{"compound": "Al4Rh3Ru", "space_group": "Pmmm, no. 47", "method": "optB88-vdW", "formation energy [eV/atom]": -1.01}
{"compound": "CaSr3SO3", "space_group": "Pm-3m, no. 221", "method": "rSCAN", "volume [Å³/atom]": 19.6}
{"compound": "GaRuMg", "space_group": "Pmmm, no. 47", "method": "PET-OMat-S (machine-learned potential)", "lowest optical phonon at the zone centre (negative if imaginary) [cm⁻¹]": 143.3}
{"compound": "Si2CN4", "space_group": "Aea2, no. 41", "method": "r2SCAN+D3(BJ)-ATM", "calculated smallest direct gap [eV]": 4.962}